Computed values

DFT (PBEsol) predicts that Li$_{2}$ZnSi in F$\bar{4}$3m (remark: without LO-TO splitting) has a highest zone-center phonon of 407 cm⁻¹. DFT (r2SCAN) gives Hf$_{3}$CO$_{2}$ in Immm (remark: without LO-TO splitting) a highest zone-center phonon of 713 cm⁻¹. PET-OMat-S (machine-learned potential) predicts that Na$_{2}$ZnSiTe$_{4}$ in I$\bar{4}$ (remark: without LO-TO splitting) has a highest zone-center phonon of 339 cm⁻¹. DFT (PBEsol) predicts that HfV$_{3}$Ga$_{2}$C$_{2}$ in P3m1 (remark: without LO-TO splitting) has a highest zone-center phonon of 691 cm⁻¹. DFT (PBEsol) gives HfV$_{2}$SiC$_{4}$ in P3m1 (remark: without LO-TO splitting) a highest zone-center phonon of 707 cm⁻¹. DFT (r2SCAN) gives RuAu in P4/nmm (on the lattice of NiAu) (remark: without LO-TO splitting) a highest zone-center phonon of 297 cm⁻¹. AM05 predicts that NiCu in Pm$\bar{3}$m (remark: without LO-TO splitting) has a highest zone-center phonon of 277 cm⁻¹. rVV10 predicts that MnAl in P4/mmm (at 15 GPa) (remark: doubtful: the cells may differ in a second way, such as a distortion that only some of them made, so their differences needn't come from the stated change; without LO-TO splitting) has a highest zone-center phonon of 387 cm⁻¹.